P63/mmc Hf(10-10) on R-3m BaGeF6(01-12)
functional: r2SCAN+rVV10
shortest distance across the interface: 2.04 angstrom
interfacial dipole: 0.487 eV

MoSi<sub>2</sub> (001) on an InF<sub>3</sub> (10-11) substrate
functional: r2SCAN+rVV10
shortest distance across the interface: 1.62 angstrom
interfacial dipole: -2.31 eV

hexagonal C (0001) on a Cu<sub>2</sub>ZnGeSe<sub>4</sub> (101) substrate
functional: r2SCAN+rVV10
shortest distance across the interface: 3.27 angstrom
interfacial dipole: -0.446 eV

Pm-3m LaMg(100) on Pca21 CoAsS(010)
functional: r2SCAN+rVV10
shortest distance across the interface: 2.70 angstrom
interfacial dipole: -2.55 eV

Be (0001) on a MgF<sub>2</sub> (100) substrate
functional: r2SCAN+rVV10
shortest distance across the interface: 1.69 angstrom
interfacial dipole: 0.705 eV

P6/mmm ScB2(11-20) on I-4 Cu2ZnSnS4(100)
functional: r2SCAN+rVV10
shortest distance across the interface: 1.91 angstrom
interfacial dipole: -1.03 eV

P63/mcm Ti5Si3(10-10) on F-43m SiC(110)
functional: r2SCAN+rVV10
shortest distance across the interface: 2.29 angstrom
interfacial dipole: -1.41 eV

RuO<sub>2</sub> (100) on a SrCN<sub>2</sub> (01-12) substrate
functional: r2SCAN+rVV10
shortest distance across the interface: 2.07 angstrom
interfacial dipole: 2.09 eV

PtGe (101) on a SrCuAs (11-20) substrate
functional: r2SCAN+rVV10
shortest distance across the interface: 2.48 angstrom
interfacial dipole: 1.61 eV

Ag (111) on a Li<sub>3</sub>P (10-10) substrate
functional: r2SCAN+rVV10
shortest distance across the interface: 2.42 angstrom
interfacial dipole: 2.28 eV

P63/mmc Ti2AlC(0001) on Pnnm InS(101)
functional: r2SCAN+rVV10
shortest distance across the interface: 2.40 angstrom
interfacial dipole: 0.264 eV

Pm-3m PrHg(110) on I4/mmm CaO2(001)
functional: r2SCAN+rVV10
shortest distance across the interface: 2.23 angstrom
interfacial dipole: 0.523 eV

ThRh<sub>3</sub> (110) on a P (010) substrate
functional: r2SCAN+rVV10
shortest distance across the interface: 2.16 angstrom
interfacial dipole: -0.212 eV

TiAl<sub>3</sub> (001) on a SrO (100) substrate, fit 2
functional: r2SCAN+rVV10
shortest distance across the interface: 2.12 angstrom
interfacial dipole: 4.11 eV

FePt (101) on an AcBr<sub>3</sub> (10-10) substrate
functional: r2SCAN+rVV10
shortest distance across the interface: 2.52 angstrom
interfacial dipole: 0.170 eV

Ni<sub>3</sub>Ge (110) on a Ba<sub>2</sub>ZrO<sub>4</sub> (001) substrate
functional: r2SCAN+rVV10
shortest distance across the interface: 1.78 angstrom
interfacial dipole: 2.86 eV

Bi<sub>4</sub>Se<sub>3</sub> (0001) on a tetragonal GeO<sub>2</sub> (100) substrate
functional: r2SCAN+rVV10
shortest distance across the interface: 2.95 angstrom
interfacial dipole: -1.29 eV

Cmcm ScSi(010) on F-43m InSb(110)
functional: r2SCAN+rVV10
shortest distance across the interface: 2.62 angstrom
interfacial dipole: -1.79 eV

Cu (111) on a KYS<sub>2</sub> (0001) substrate, fit 4
functional: r2SCAN+rVV10
shortest distance across the interface: 3.17 angstrom
interfacial dipole: 2.60 eV

I4/mmm WSi2(001) on P63/mmc GaS(0001)
functional: r2SCAN+rVV10
shortest distance across the interface: 3.02 angstrom
interfacial dipole: 0.154 eV

Bi<sub>2</sub>Ir<sub>2</sub>O<sub>7</sub> (111) on a MgBr<sub>2</sub> (0001) substrate
functional: r2SCAN+rVV10
shortest distance across the interface: 2.84 angstrom
interfacial dipole: 0.931 eV

HoMg (110) on a Ta<sub>5</sub>B<sub>6</sub> (010) substrate
functional: r2SCAN+rVV10
shortest distance across the interface: 2.43 angstrom

ZrSiS (001) on an InGaN<sub>2</sub> (100) [wurtzite (11-20)] substrate
functional: r2SCAN+rVV10
shortest distance across the interface: 2.77 angstrom
interfacial dipole: -0.114 eV

Sn (110) on a NaScO<sub>2</sub> (0001) substrate
functional: r2SCAN+rVV10
shortest distance across the interface: 3.13 angstrom
interfacial dipole: 2.42 eV